Calculated properties

[hybrid DFT (HSE06)] PtTa2Te6 (C2/m, No. 12): density of electronic states g(E) within roughly 0.4 eV on either side of the Fermi level = 0.188 states/eV per atom
[hybrid DFT (HSE06)] Sc5Sn3 (P63/mcm, No. 193), Ge substitutional on Sn (Ge_Sn), Ge doping level: 8.33%: density of electronic states g(E) within roughly 0.4 eV on either side of the Fermi level = 0.473 states/eV per atom
[DFT (PBEsol)] Zr3TiN4 (C2/m, No. 12), O substitutional on N (O_N) (next to 2 Ti and 4 Zr), O doping level: 6.25%: density of electronic states g(E) within roughly 0.4 eV on either side of the Fermi level = 0.371 states/eV per atom
[DFT (r2SCAN)] Ba5SnGe2 (Fmmm, No. 69), Rb substitutional on Ba (Rb_Ba) (14-fold site), site fraction 1/20: density of electronic states g(E) within roughly 0.4 eV on either side of the Fermi level = 0.527 states/eV per atom
[r2SCAN+SOC] mitrofanovite Pt3Te4, Sc substitutional on Pt (Sc_Pt) (next to 3 Pt and 3 Te), site fraction 1/12: density of electronic states g(E) within roughly 0.4 eV on either side of the Fermi level = 0.384 states/eV per atom
[DFT (r2SCAN)] CaMg6In4 (P-6m2): density of electronic states g(E) within roughly 0.4 eV on either side of the Fermi level = 0.343 states/eV per atom
[DFT (PBEsol)] Sc3InBi2O4 (Amm2): density of electronic states g(E) within roughly 0.4 eV on either side of the Fermi level = 0.155 states/eV per atom, G_VRH = 27.69 GPa, isotropic Young's modulus in the Voigt–Reuss–Hill (VRH) scheme = 73.33 GPa, highest Γ-point phonon frequency of the simulation cell = 666.9 cm-1, ν_VRH = 0.324, longitudinal sound velocity vl (polycrystalline) = 3.912 km/s
[r2SCAN+SOC] TaNb8 (I4/mmm, No. 139): density of electronic states g(E) within roughly 0.4 eV on either side of the Fermi level = 1.358 states/eV per atom
[DFT (r2SCAN)] MgHfZn11 (P-1, No. 2), Ga substitutional on Zn (Ga_Zn) (next to 10 Zn), site fraction 1/22: density of electronic states g(E) within roughly 0.4 eV on either side of the Fermi level = 0.220 states/eV per atom
[DFT (PBEsol)] Sc3Co2Pd (P4/mmm, No. 123), Al substitutional on Co (Al_Co), site fraction 1/8: density of electronic states g(E) within roughly 0.4 eV on either side of the Fermi level = 0.590 states/eV per atom, spin polarisation in the vicinity of the Fermi level = 4.92 %, highest spin moment of any atom = 0.643 μB
[r2SCAN+SOC] Pt9ZnIn2 (P4/mmm, No. 123), neutral Pt vacancy (V_Pt) (site 1 of 4), 24-atom supercell: density of electronic states g(E) within roughly 0.4 eV on either side of the Fermi level = 0.735 states/eV per atom
[DFT (r2SCAN)] Y2Pt3PdGa2 (P3m1, No. 156), neutral Ga-on-Pd antisite defect (Ga_Pd), 32-atom supercell: density of electronic states g(E) within roughly 0.4 eV on either side of the Fermi level = 0.444 states/eV per atom
[BEEF-vdW] Ta2TiSi3C6 (P3m1, No. 156), N substitutional on C (N_C) (site 5 of 6), site fraction 1/18: density of electronic states g(E) within roughly 0.4 eV on either side of the Fermi level = 0.310 states/eV per atom
[DFT (PBEsol)] rhombohedral perovskite LaNiO3: density of electronic states g(E) within roughly 0.4 eV on either side of the Fermi level = 0.396 states/eV per atom, spin polarisation in the vicinity of the Fermi level = -10.44 %, highest spin moment of any atom = 0.188 μB
[HSEsol] Y2BiO2 (I4/mmm, No. 139), Cd substitutional on Y (Cd_Y), Cd doping level: 10%: density of electronic states g(E) within roughly 0.4 eV on either side of the Fermi level = 0.115 states/eV per atom
[SOGGA] Zr3Co8Ni (Cm, No. 8), neutral Zr vacancy (V_Zr) (next to 12 Co and 4 Zr), 36-atom supercell: density of electronic states g(E) within roughly 0.4 eV on either side of the Fermi level = 1.352 states/eV per atom, spin polarisation in the vicinity of the Fermi level = -53.35 %, net spin magnetic moment per cell = 25.86 μB, highest spin moment of any atom = 1.347 μB